Q: What does r2SCAN give for an O atom (bonded to 3 In; 3.57 Å from the defect) at interstitial H (charge +1; as a hydroxyl; nearest metals In at 2.6 Å, In at 2.7 Å, In at 3.1 Å, In at 3.3 Å and In at 3.4 Å) in amorphous form of In₂O₃ (remark: not checked against measurements; a learned potential made the glass; includes a lasting rearrangement of the glass; without the cell's charged background, about 0.2 eV higher per unit of positive charge; with the core hole its sign may differ)?
A: The initial-state O 1s binding-energy shift (relative to its element's mean in the defect-free film) is 0.32 eV and the initial-state O 1s binding-energy shift (relative to the same atom without the defect) is 0.56 eV.

Task: estimate the one-shot HSE06 on r2SCAN+rVV10 orbitals and geometries result for a free-standing rutile (P42/mnm) GeO₂(110) slab with 4 cation layers ((2×1) cell, peroxide-type oxygen coverage of 1 added O per 36 Å² on each side) (remark: this method missed its lab check; the k-mesh can miss a band edge).
Answer: ionisation energy (from the bulk band edge, mean of both faces) 9.56 eV

Task: estimate the RPBE result for silver segregated at the Cu(111)∥Mo(110) coincidence interface (A = 1.11 nm² per solute, coincidence lattice of 10:8 surface meshes, azimuthal rotation 5.3°, Mo strained by 0.3% and -1.7%) (remark: the same calculation in r2SCAN missed its lab check; an idealized interface, with no sites tried inside the Mo; the conductor would break within itself first).
Answer: Rice-Wang change in the work of separation per solute atom (negative if embrittling) (solute on the Cu fracture surface) -0.37 eV

Q: What does PBEsol give for the band of the umbrella of CH3 bonded to C (one mode per cell) at the reacting site before the step O-H* + O-ZnEt* → (O)2Zn* + C2H6 (earlier: ZnEt2 binds at O-H and loses Et as C2H6) on amorphous InGaZnO₄ with 6.9 OH/nm² (cell area 1.2 nm²) (remark: not checked against measurements; one small patch, and a learned potential made the glass; rough, from few k-points)?
A: The infrared intensity (per cell, summed over both in-plane directions) is 0.4 km/mol.

Q: What does HSE06-D3(BJ)//r2SCAN+rVV10 give for the etch step (*Si)GeI3 + H2O(g) → *SiH + GeI3(OH)(g) (H2O breaking the last Ge-Si back bond) on H/Si(111) at a coverage of one H on every top-layer Si atom (1.15 nm² surface cell) (remark: not checked against measurements)?
A: The adsorption energy before reaction (negative if bound) is -0.24 eV, the reaction energy (from the separated reactants to the separated products) is 1.01 eV, the reaction energy (from the separated reactants to the adsorbed products, before desorption) is 0.42 eV and the desorption energy of the gaseous product is 0.59 eV.

Q: What does PBEsol ΔSCF on r2SCAN geometries give for a Ti atom (bonded to 1 H at 2.03 Å, 2 C at 2.10 to 2.11 Å and 2 Al at 2.80 to 2.96 Å; bonded to the added H; 4.1 Å into the electrode from the electrode's other outer plane) at interstitial H (4.1 Å into the electrode from the electrode's outer plane) in a stack of m-phase HfO₂(001) contacted on both sides by Ti₃AlC(001) (remark: atoms' shifts narrowly missed their lab check; one small model of the interface; the stack's own moments are left out)?
A: The core-level Ti 2p3/2 binding energy (from the Fermi level, calibrated to one measured line) is 454.63 eV, the core-level Ti 2p binding-energy shift (relative to the mean line inside the electrode without the defect) is 0.04 eV, the initial-state part of the Ti 2p shift (relative to the mean line inside the electrode without the defect) is 0.05 eV and the final-state (screening) part of the Ti 2p shift (relative to the mean line inside the electrode without the defect) is -0.01 eV.

Task: estimate the PBEsol ΔSCF on r2SCAN+rVV10 geometries result for a C atom (in C6H20HfN3O3Sn; bonded to 3 H and N; C-N 1.47 Å; one of 2 alike) of the adsorbed product of the step Sn-O-H* + Hf(NMe2)4 → Sn-O-Hf(NMe2)3* + HNMe2 (earlier: SnCl4 binds at O-H and loses Cl as HCl, then H2O replaces the grafted group's Cl with OH, releasing HCl (three times)) on α-cristobalite SiO₂(101) with 4.9 Q³ silanols/nm² (adsorption density 0.61 nm⁻²) (remark: not checked against measurements; the product may have lower forms).
Answer: core-level C 1s binding-energy shift (relative to C bonded to 3 H and N in gaseous Hf(NMe2)4, a mean over 8 such atoms) 0.66 eV

Task: estimate the ωB97M-V/SMD//B3LYP-D4 with 12 explicit outer waters result for aqueous [Sr(C6H6O7)(H2O)6] (dodecahedral, singlet, ligand bound by 2 carboxyl O, protonated at alcohol O and carboxyl O; ligand, in any protonation state: citrate).
Answer: total intrinsic atomic orbital charge on the outer waters -0.04 e

Task: estimate the LAK on r2SCAN geometries result for an In atom (bonded to 5 O at 2.02 to 2.36 Å) in amorphous mixed oxide of indium, gallium and zinc in the atomic proportions 10:1:1 (quenched, defect-free, sample ID 7) (remark: such values missed their lab check, which had only other elements; a learned potential made the glass).
Answer: quadrupole coupling C_Q of ¹¹⁵In 307 MHz

Q: What does r2SCAN+rVV10 give for Nd-doped polar orthorhombic HfO₂ (Pca2₁) with Nd on 6.25% of cation sites and charge-compensating vacancies on 1.56% of O sites ((001) film, 0% biaxial strain, Hf₃₀Nd₂O₆₃ SQS cell, homogeneous polarization switching with polar and spacer layers interchanged) (remark: this method missed its lab check; real films switch at far lower fields)?
A: The intrinsic coercive field from the path's steepest slope (forward) is 16.6 MV/cm and the intrinsic coercive field from the path's steepest slope (backward) is 9.0 MV/cm.

Task: estimate the PBEsol ΔSCF on HSE06 geometries result for an O atom (bonded to 2 Si at 1.67 to 1.68 Å and 1 Hf at 2.38 Å; 2.6 Å from the defect's centre; 1.5 Å into the amorphous SiO2 from the interface) at interstitial H (charge -1; 1.8 Å into the amorphous SiO2 from the interface) in a stack of amorphous HfO₂ film on amorphous SiO₂ (remark: atoms' shifts narrowly missed their lab check; one small model of the interface).
Answer: core-level O 1s binding-energy shift (relative to the same atom without the defect) -0.53 eV, initial-state part of the O 1s shift (relative to the same atom without the defect) -0.66 eV and final-state (screening) part of the O 1s shift (relative to the same atom without the defect) 0.13 eV

Q: What does r2SCAN+rVV10//rev-vdW-DF2 give for the elementary step RuO₄* → RuO₃* + O* on CO-covered Ru(10-15) with 8.9 preadsorbed CO per nm² (surface cell area 1.35 nm²) (remark: the same calculation in rev-vdW-DF2 missed its lab check on clean surfaces' barriers; the barrier may be too high, as the path starts above the reactants' lowest state; the layer rearranges into a higher form than its reference, and a lower one may exist; the search may have missed a lower arrangement of the layer; the saddle is mainly another motion than the bond's breaking)?
A: The energy of the transition state relative to the gas-phase reactant is -4.94 eV and the energy of the transition state less that on the clean surface, both relative to the gas is 2.31 eV.

Task: estimate the LAK on r2SCAN geometries result for a Ga atom (bonded to 4 O; 2.75 Å from the defect) at interstitial H (charge +1; as a hydroxyl; nearest metals Ga at 2.4 Å, Zn at 2.6 Å, Zn at 2.6 Å, Ga at 2.8 Å and Zn at 3.1 Å) in amorphous In-Ga-Zn oxide (In:Ga:Zn = 1:3:6) (remark: such values missed their lab check; a learned potential made the glass; the sign means little, as η is near 1).
Answer: quadrupole coupling C_Q of ⁷¹Ga 18.9 MHz

Q: What does r2SCAN+rVV10 give for GaN(10-10), with one NH2 on each top Ga and one H on each top N, after adsorbing 1.0 HF per nm² (0.99 nm² cell) (remark: from a provisional projection)?
A: The mean ICOHP of the intact back bonds to N before the modification (surface Ga bonded to 1 F of the added atoms) is -5.46 eV and the mean ICOHP of the intact back bonds to N after the modification (surface Ga bonded to 1 F of the added atoms) is -5.81 eV.

Task: estimate the r2SCAN with a full core hole result for an O atom (neighbours In at 2.13 Å (which has 5 O), In at 2.16 Å (6 O), In at 2.18 Å (6 O)) in amorphous ternary oxide containing indium and zinc in a mole ratio of 2 to 1 (defect-free, melt-quenched sample 3, broadened by 1 eV, energy scale aligned to the experimental peak of ZnO) (remark: such values missed their lab check; a learned potential made the glass).
Answer: onset of the O K-edge absorption (where the cross-section reaches 0.25 Mb) 531.13 eV, centroid of the O K-edge absorption (over 528 to 548 eV) 537.91 eV, peak energy of the O K-edge absorption (1st of 4 peaks) 532.6 eV, peak energy of the O K-edge absorption (2nd of 4 peaks) 536.5 eV, peak energy of the O K-edge absorption (3rd of 4 peaks) 538.1 eV and peak energy of the O K-edge absorption (4th of 4 peaks) 544.9 eV

Task: estimate the PBE0-D3(BJ)//ωB97X-D3(BJ) result for the gas-phase dissociative ionization e⁻ + YH(NMe2)2 → YH(NMe2)⁺ + NMe2 + 2 e⁻ (remark: not checked against measurements).
Answer: thermochemical threshold energy at 0 K 9.12 eV